First-principles data

When tetragonal ordered Ga₀.₅Al₀.₅Sb in P4̄m2 is calculated with DFT (PBE), the softest optical mode frequency at q = 0 (negative if unstable) is 59.82 cm-1. When LaBiAl2O6 in I-42m is calculated with SevenNet-l3i5 (machine-learned potential), the atomic volume is 11.1 Å³ per atom. When tetragonal AgCo₂Ir in P4/mmm is calculated with DFT (PBEsol), the atomic volume is 13.0 Å³ per atom. We ran DFT (PBE) on triclinic WTa₃C₄ in P1̄ (C2/m site ordering, fraction of unlike pairs = 42%) (remark: doubtful: it includes the strain energy of another functional's geometry) and found that its energy relative to the C2/c ordering is 0.404 meV/atom.